{"formula": "Sc2Ti3Mn3P4", "sg": "Pmm2, orthorhombic", "xc": "PBEsol", "average volume per atom [Å³/atom]": 14}
{"formula": "Zr2TiGa2(100)", "sg": "P4/mbm, tetragonal", "case": "7.0 Å film", "xc": "PBEsol", "magnetic moment [μ_B/atom]": 0.4}
{"formula": "Rb2PdPtO4", "sg": "Amm2", "xc": "r2SCAN", "electronic DOS in a window of about ±0.2 eV centered on the Fermi energy [states/eV per atom]": 0.729}
{"formula": "Hf3Ti4TaN8", "sg": "R-3m, rhombohedral", "case": "neutral Ti antisite on the Hf site, 32-atom cell", "xc": "PBEsol", "electronic DOS in a window of about ±0.4 eV centered on the Fermi energy [states/eV per atom]": 0.394}
{"formula": "Nb2WMo4", "sg": "R3m, rhombohedral", "case": "Ta at the Nb position (site 1 of 2), 1 in 8", "xc": "AM05", "electronic DOS in a window of about ±0.4 eV centered on the Fermi energy [states/eV per atom]": 0.509}
{"formula": "Pb2CdSeTe2(110)", "sg": "C2/m, monoclinic", "case": "12.5 Å film", "xc": "PBEsol", "ionization potential (IP) [eV]": 4.8}
{"formula": "FeCoPd4", "sg": "P4/mmm", "xc": "PBEsol", "E_f [eV/atom]": 0.0}
{"formula": "In3PAsSb", "sg": "P-4m2", "case": "neutral P interstitial, 24-atom cell, from the pure elements", "xc": "r2SCAN", "ΔEf [eV]": 2.2}
{"formula": "Sn3SiGe4", "sg": "Cm", "case": "neutral Ge vacancy (site 8 of 8), 48-atom cell, from the pure elements", "xc": "PET-OMat-S (machine-learned potential)", "remark": "doubtful: a label or description may not fit the structure that was computed", "ΔEf [eV]": 1.6}
{"formula": "Mg2AuGaSe4(100)", "sg": "I-42m, tetragonal", "case": "14.8 Å film", "xc": "r2SCAN", "E_surf [J/m^2]": 0.6}
{"formula": "TiHf2NbO8", "sg": "Cmmm, orthorhombic", "case": "neutral O-site vacancy (next to 2 Hf and 1 Nb), 24-atom cell", "xc": "HSE06", "total spin moment ms of the cell [Bohr magnetons]": 2}
{"formula": "SrMg2Y(110)", "sg": "P4/mmm, tetragonal", "case": "11.1 Å film", "xc": "r2SCAN", "electronic DOS in a window of about ±0.2 eV centered on the Fermi energy [states/eV per atom]": 0.944}
{"formula": "La4GeTe3", "sg": "Cmmm, orthorhombic", "case": "Se at the Te position (site 2 of 2), 1 in 12", "xc": "PBEsol", "substitutional energy [eV]": -0.8}
{"formula": "Zr5TiC6", "sg": "P-1", "case": "F substituting for C (next to 6 Zr), 1 in 18", "xc": "r2SCAN", "unit cell dimension a [Å]": 3.300, "b-axis length [Å]": 6.597, "lattice parameter c [Å]": 7.374, "average distance from the dopant site to its 6 nearest neighbors [Å]": 2.464, "relative change in mean atomic volume [%]": 0.506}
{"formula": "Sr2Zn4InAl3", "sg": "C222, orthorhombic", "case": "Ga at the Zn position (site 2 of 3), 1 in 12", "xc": "PBEsol", "electronic DOS in a window of about ±0.4 eV centered on the Fermi energy [states/eV per atom]": 0.355}
{"formula": "Pd2TlSe3", "sg": "P-3m1, trigonal", "case": "Ir at the Pd position (6-fold site), 1 in 12", "xc": "PET-OMat-S (machine-learned potential)", "substitutional energy [eV]": 0.4}
{"formula": "SrGaTaO5", "sg": "C2/c, monoclinic", "xc": "WC", "reciprocal of the direction-averaged inverse hole effective mass [m₀]": 2.518}
{"formula": "Sc5PtNi4", "sg": "P4/mmm", "xc": "r²SCAN+SOC", "electronic DOS in a window of about ±0.4 eV centered on the Fermi energy [states/eV per atom]": 0.630}
{"formula": "HgGeS", "sg": "Pmn21, orthorhombic", "xc": "HSE06", "calculated E_gap [eV]": 0.0}
{"formula": "LaSnBi2", "sg": "P4/mmm, tetragonal", "case": "neutral Bi antisite on the Sn site, 32-atom cell, from the pure elements", "xc": "HSE06", "remark": "doubtful: it includes the strain energy of another functional's geometry", "ΔEf [eV]": -0.2}
{"formula": "LaNiRhSn2", "sg": "P4/nmm, tetragonal", "xc": "HSE06", "electronic DOS in a window of about ±0.4 eV centered on the Fermi energy [states/eV per atom]": 0.392}
{"formula": "Pd2Ni2AgIn5", "sg": "P3m1, trigonal", "case": "neutral Ni-site vacancy (site 2 of 2), 30-atom cell", "xc": "HSE06", "electronic DOS in a window of about ±0.4 eV centered on the Fermi energy [states/eV per atom]": 0.330}
{"formula": "BaGa2Al4(100)", "sg": "Cmmm, orthorhombic", "case": "9.0 Å film", "xc": "HSE06", "remark": "doubtful: it includes the strain energy of another functional's geometry", "E_surf [J/m^2]": 0.7}
{"formula": "HfTa4Si3(101)", "sg": "I4/mcm, tetragonal", "case": "9.0 Å film", "xc": "r²SCAN+SOC", "electronic DOS in a window of about ±0.2 eV centered on the Fermi energy [states/eV per atom]": 0.523}
{"formula": "PtGe2 (platinum digermanide)", "sg": "Fm-3m, cubic", "xc": "TM", "electronic DOS in a window of about ±0.2 eV centered on the Fermi energy [states/eV per atom]": 0.430, "average Fermi velocity [10⁵ m/s]": 7.305}
{"formula": "Ba2MnAs2O8", "sg": "P-1, triclinic", "case": "neutral O-site vacancy (site 2 of 4), 26-atom cell, from the pure elements", "xc": "HSE06", "ΔEf [eV]": 2.5}
{"formula": "AlB2 (aluminium diboride)", "sg": "P6/mmm, hexagonal", "case": "Ge at the Al position, 1 in 8", "xc": "PBEsol", "electronic DOS in a window of about ±0.4 eV centered on the Fermi energy [states/eV per atom]": 0.124}
{"formula": "PtTa2S2Se4", "case": "P substituting for Se (3-fold site) in a sheet, 25% P", "xc": "LDA", "remark": "doubtful", "workfunction [eV]": 5.7}
{"formula": "LaScCu4(10-10)", "sg": "P6/mmm, hexagonal", "case": "7.3 Å film", "xc": "PET-OMAD-S (machine-learned potential)", "E_surf [J/m^2]": 1.3}
{"formula": "Sc2Pd2Ge3(110)", "sg": "Cmcm, orthorhombic", "case": "7.8 Å film", "xc": "r²SCAN+SOC", "electronic DOS in a window of about ±0.2 eV centered on the Fermi energy [states/eV per atom]": 0.562}
{"formula": "Pt2PdIn4", "case": "(10-11) film, about 7 Å thick (on the ordered crystal's own axes)", "xc": "PBEsol", "unit cell dimension a [Å]": 4.192, "b-axis length [Å]": 19.25, "mean NN distance [Å]": 2.692, "thickness t measured between outermost atomic centres [Å]": 5.481}
{"formula": "Fe3RhPd2", "sg": "Cmmm", "xc": "MACE-MPA-0 (machine-learned potential)", "lowest zone-center optical phonon frequency (negative if imaginary) [cm⁻¹]": 113.7}